Calculated properties

Sb-site Ge (site 1 of 3) in In₂Al₂PSb₃ [Pm] (1 in 12) was studied in AM05 (remark: doubtful: it includes the strain energy of another functional's geometry), where its energy of substitution equals 0.41 eV. Zn-site Ni (site 5 of 5) in ordered Cd₀.₃₇₅Zn₀.₆₂₅O [P3m1] (1 in 15) was studied in DFT-PBEsol, where its energy of substitution equals 2.35 eV.